First-principles data

The reaction O-H* + MoCl5 → O-MoCl4* + HCl (first ligand exchange) on α-cristobalite SiO2(101) with 4.9 single silanols per nm² (1.63 nm² cell) was studied in transition-state theory on rev-vdW-DF2//r2SCAN+rVV10 (remark: r2SCAN+rVV10 missed its lab check on barriers), where its log10 of the rate of crossing the barrier in s⁻¹ (from the gas at 1 Torr, per free site, 100 °C) equals 1.9, its log10 of the rate of crossing the barrier in s⁻¹ (from the gas at 1 Torr, per free site, 200 °C) equals 1.3, its log10 of the rate of crossing the barrier in s⁻¹ (from the gas at 1 Torr, per free site, 300 °C) equals 0.9, its log10 of the rate of crossing the barrier in s⁻¹ (from the gas at 1 Torr, per free site, 400 °C) equals 0.6, its log10 of the rate constant of crossing the barrier in s⁻¹ (from the adsorbed state, 100 °C) equals 5.4 and its log10 of the rate constant of crossing the barrier in s⁻¹ (from the adsorbed state, 200 °C) equals 6.8.

Within HSE06 on r2SCAN geometries, an O atom (bonded to 2 In and 1 Ga; 3.53 Å from the defect) at interstitial H (charge -1; as a hydroxyl; nearest metals Zn at 2.5 Å, Ga at 2.5 Å, In at 2.7 Å, Ga at 2.8 Å and Ga at 2.8 Å) in amorphous In-Ga-Zn oxide (In:Ga:Zn = 2:2:1) (remark: such values missed their lab check; a learned potential made the glass; metals trap two of the electrons, and in HSE06 such forms are almost never as stable as charge +1) is found to have a quadrupole coupling C_Q of ¹⁷O of -3.55 MHz.

Within r2SCAN-D4//ωB97X-D3(BJ), gaseous BCl3(AsH3) (name: (arsine)trichloroboron) (remark: not checked against measurements; DFT may falsely share the charge between the ion's pieces) is found to have an adiabatic ionization energy (the cation is in loosely held pieces) of 9.01 eV.

an H2O impurity (one molecule, intact or as two OH) in underdense amorphous InGaZnO4 (4.75 g/cm³) (at a site beside a void where it rests at charge 0 as two hydroxyls, with O bonded to Zn at 2.08 Å, In at 2.22 Å, Zn at 2.23 Å, and O bonded to Zn at 2.01 Å, In at 2.36 Å, In at 2.37 Å, Fermi level at the conduction band minimum, against water vapour) was studied in HISS (remark: a learned potential made the glass; not checked against measurements, and a related check on crystals missed; without dispersion; one site in one model), where its formation energy (charge 0) equals -1.54 eV.

wurtzite AlN with 16.7% Mg and 16.7% Zr on the cation sublattice ((0001) film at -2% biaxial strain, one quasi-random Al32Mg8Zr8N48 cell, single domain) was studied in r2SCAN+rVV10 (remark: not checked against measurements), where its piezoelectric constant e33 equals 1.80 C/m², its piezoelectric constant e31 equals -0.75 C/m², its piezoelectric constant e15 equals -0.48 C/m² and its piezoelectric constant e31,f of a clamped film equals -1.54 C/m².

Decohesion at a (0001) layer of interstitial hydrogen atoms in Ru [P6_3/mmc] (15.79 H per nm² or 1 per primitive cell of the plane, neutral cell, cut between atomic planes 2.13 Å apart) was studied in r2SCAN, where its rigid separation energy (at a rigid opening of 0.25 Å) equals 0.378 J/m², its rigid separation energy (at a rigid opening of 0.45 Å) equals 0.938 J/m², its rigid separation energy (at a rigid opening of 0.65 Å) equals 1.520 J/m², its rigid separation energy (at a rigid opening of 0.9 Å) equals 2.151 J/m², its rigid separation energy (at a rigid opening of 1.4 Å) equals 2.938 J/m² and its rigid separation energy (at a rigid opening of 2.2 Å) equals 3.388 J/m².

Within ωB97M-V//ωB97X-D3(BJ), the reactant complex (RC) of the protolysis CuCl(g) + N2H4(g) → Cu(NH2NH)(g) + HCl(g) (singlet) (remark: not checked against measurements) is found to have an enthalpy at 298 K relative to the separated reactants of -156.1 kJ/mol.

The reaction C=C + HF → C(F)-CH of one molecule with one C=C bond in hydrogenated amorphous carbon (a-C:H) with 36% H (modelled as C96H54) (at one 1.34 Å bond picked as typical, with the attacked C bonded to 3 C, and the double bond's other C to 1 H and 2 C at angles of 118° and 118° to the bond) was studied in rev-vdW-DF2 on r2SCAN+rVV10 geometries (remark: the same calculation in r2SCAN+rVV10 missed its lab check on reaction energies; the glass is a bond-switching model), where its reaction energy (from the free gas and the empty glass, negative if favourable) equals 0.17 eV.

Within HSE06 ΔSCF, a Si atom (bonded to 3 O at 1.60 to 1.77 Å and 1 Si at 2.35 Å; 2.5 Å from the defect's centre; 0.6 Å into the amorphous SiO2 from the interface) at a Si dangling bond (backed by three O) (charge +1; 1.5 Å into the amorphous SiO2 from the interface) in a stack of Si(001)–SiO2 interface model 2 (remark: atoms' shifts narrowly missed their lab check; one small model of the interface; the frozen core made Si's shifts 12% too large in test molecules) is found to have a core-level Si 2p binding-energy shift (relative to the same atom without the defect) of 1.33 eV.

Within r2SCAN with semicore states, an O atom (bonded to 1 In and 2 Ga at 1.83 to 2.14 Å) in amorphous In-Ga oxide (In:Ga = 1:2) (defect-free, quenched sample 2) (remark: such values missed their lab check; a learned potential made the glass) is found to have a quadrupole coupling C_Q of ¹⁷O of 5.35 MHz.

Within PBE0-D3(BJ)//ωB97X-D3(BJ), the vapor-phase ligand metathesis of SiH3N(CH3)2 with BH3 giving SiH4 and BH2N(CH3)2 (remark: not checked against measurements) is found to have a reaction enthalpy at 298 K of -128.3 kJ/mol.

Within PBE0-D3(BJ)//ωB97X-D3(BJ), the removal of OH from gaseous WO(OH)2 to leave WO(OH) (remark: not checked against measurements) is found to have a bond dissociation energy at 0 K of 5.08 eV.

the elementary step cyclo[CH2CH2CH2CH2CH2CH2]* → cyclo[CH2CH2CH2CH2CH2CH]* + H* on the Rh(111) surface was studied in harmonic transition-state theory on optB88-vdW//rev-vdW-DF2 (remark: the same calculation in rev-vdW-DF2 missed its lab check on barriers), where its log10 of the forward rate constant in s⁻¹ (200 °C) equals 6.0, its log10 of the forward rate constant in s⁻¹ (300 °C) equals 7.2, its log10 of the forward rate constant in s⁻¹ (400 °C) equals 8.0, its log10 of the backward rate constant in s⁻¹ (300 °C, per site at unit coverages) equals 7.9 and its log10 of the reaction probability per collision from the gas (300 °C) equals -0.9.

V-phase Sc2AlSi2 (r2SCAN structure) was studied in PBEsol + Boltzmann transport with a constant mean free path (remark: not checked against measurements), where its transverse orbital magnetoresistance Δρ/ρ (averaged over three axes, with field times mean free path at 100 T nm) equals 1.7 %, its transverse orbital magnetoresistance Δρ/ρ (averaged over three axes, with field times mean free path at 1000 T nm) equals 30 %, its longitudinal orbital magnetoresistance Δρ/ρ (averaged over three axes, with field times mean free path at 100 T nm) equals 0.97 % and its longitudinal orbital magnetoresistance Δρ/ρ (averaged over three axes, with field times mean free path at 1000 T nm) equals 18 %.

A Mo atom (in C5MoO5; bonded to 5 C, and to O of the surface) of the adsorbed product of the step Mo(CO)6 → Mo(CO)5* + CO on HfO2(-111) (monoclinic, hydroxylated, 2.3 terminal OH nm⁻² + 2.3 bridging OH nm⁻²) (coverage 0.76 per nm²) was studied in r2SCAN ΔSCF on r2SCAN+rVV10 geometries (remark: its lab check passed, but had no case like this; its calibration, in a metal, may not carry over; the product may have lower forms; less sure for a transition metal in a compound), where its core-level Mo 3d5/2 binding energy (from the vacuum level of the adsorbate-free surface, calibrated to one measured line) equals 233.56 eV.

the gas-phase reaction WO2(NEt2)2 → WO2(NEt2) + NEt2 was studied in a collision-limit estimate on ωB97M-V//PBE0-D3(BJ) (remark: not checked against measurements), where its log10 of an upper bound on the high-pressure rate constant in s⁻¹ (200 °C) equals -19.0, its log10 of an upper bound on the high-pressure rate constant in s⁻¹ (300 °C) equals -12.0 and its log10 of an upper bound on the high-pressure rate constant in s⁻¹ (400 °C) equals -7.2.

a freestanding Hf0.5Zr0.5O2 membrane with (110) faces and 8 cation layers, derived from the tetragonal P42/nmc polymorph (indexed on a 3.6 × 3.6 × 5.2 Å cell, Hf and Zr in alternate planes, with 2 H2O taken up on each face per 26 Å² cell) was studied in r2SCAN on r2SCAN+rVV10 geometries (remark: not checked against measurements; it may have no barrier to the lower form; only metastable), where its energy relative to the bulk monoclinic (P21/c) phase and free H2O at 0 K equals 58.0 meV per cation.

Within r2SCAN+rVV10, an inhibitor layer of (dimethylamino)trimethylsilane (bound by SiMe3(NMe2) → SiC5H14N* + ½ H2) on bare Pt(111) surface (1.67 nm² cell, 0.6 molecules per nm²) is found to have a mean length of the C-Pt bonds to the surface of 2.06 Å, a mean length of the N-Pt bonds to the surface of 2.17 Å, a mean Bader charge of a molecule's largest adsorbed fragment of 0.22 e and a change in the cell's dipole moment from the uninhibited surface (positive if its positive end points outward) of 1.02 e Å.

Within ωB97X-D3(BJ), gaseous RuHCl3⁻ (doublet, anion of: trichlorohydridoruthenium) (remark: a ground state's spin is unsure) is found to have a Ru-H distance of 1.531 Å, a shortest Ru-Cl distance (center to ligand) of 2.237 Å, a longest Ru-Cl distance (center to ligand) of 2.296 Å, a smallest Cl-Ru-Cl angle of 103 degrees, a largest Cl-Ru-Cl angle of 148 degrees and a smallest Cl-Ru-H angle of 96 degrees.

The reaction N-H* + Hf(NMe2)4 → N-Hf(NMe2)3* + HNMe2 (Hf(NMe2)4 = tetrakis(dimethylamido)hafnium) at a full inhibitor layer of hexafluoroacetylacetone (enol) (bound by Hhfac + NH2* → C5HO2F6* + NH3; 1.7 per nm²), less one molecule per cell, on a-Si3N4 with an areal density of 4.3 per nm² for NH2 and 4.3 per nm² for NH (1.16 nm² cell, gas at 10 Pa) was studied in transition-state theory on r2SCAN+rVV10 (remark: not checked against measurements; its edge-sharing tetrahedra may be unusually reactive; one patch of a glass that a learned potential made; the slab has a lower form; with estimated vibrations), where its Arrhenius activation energy of the reaction from the adsorbed state (250 °C) equals 0.45 eV, its log10 of the prefactor of the reaction from the adsorbed state in s⁻¹ (250 °C) equals 10.7, its log10 of the rate constant of the reaction from the adsorbed state in s⁻¹ (250 °C) equals 6.4, its log10 of the reverse rate constant in s⁻¹ (250 °C) equals 8.0 and its log10 of the reaction probability per collision (250 °C) equals -3.7.

Within RPBE ΔSCF on r2SCAN+rVV10 geometries, a C atom (bonded to H and 2 C, and to Ta of the surface; C-C 1.49 Å, C-surface Ta 2.32 Å) of intact adsorbed pyridine on clean cubic TaN(100) in a distorted geometry (coverage 0.65 per nm²) (remark: its lab check passed, but had no case like this; the thin slab distorts; the surface is metastable, as it has a lower form; the slab is probably too thin, so it may be 0.4 eV off) is found to have a core-level C 1s binding energy (from the Fermi level, calibrated to one measured line) of 284.27 eV.

An S atom (in F3S, which has no bond to the surface; bonded to 3 F) of reacted SF6 (split into F3S (with no bond to the surface) and 3 × F (on Cu)) on pristine Cu(111) (coverage 1.14 per nm²) was studied in RPBE ΔSCF on r2SCAN+rVV10 geometries (remark: not checked against measurements; other products may be lower; a charge-transfer final state, so the main line may lie higher), where its core-level S 2p3/2 binding-energy shift (relative to S bonded to 6 F in gaseous SF6, after adding the adsorbate-free surface's work function) equals -6.52 eV.

a Σ5 (001) coincidence-site-lattice twist boundary decorated with oxygen in body-centred cubic molybdenum (interstitial, 2.01 solute atoms per nm²) was studied in LAK + Landauer transport (remark: the same calculation in r2SCAN missed its lab check on pure metals' clean boundaries; may not be converged), where its specific resistance added to the clean boundary's equals 0.32 fΩ m², its specific resistance equals 1.51 fΩ m², its mean electron reflection probability equals 64.4 % and its Landauer conductance per area equals 0.4257 ×10¹⁵ S/m².

the reaction SiHF3* → SiF3* + H* on Si-terminated TaSi2(10-12) was studied in harmonic transition-state theory on r2SCAN+rVV10//rev-vdW-DF2 (remark: the same calculation in rev-vdW-DF2 missed its lab check on barriers; no saddle, as the path falls straight to the products), where its log10 of the forward rate constant in s⁻¹ (200 °C) equals 13.0, its log10 of the forward rate constant in s⁻¹ (300 °C) equals 13.1, its log10 of the forward rate constant in s⁻¹ (400 °C) equals 13.0, its log10 of the backward rate constant in s⁻¹ (300 °C, per site at unit coverages) equals 7.1 and its log10 of the reaction probability per collision from the gas (300 °C) equals -0.3.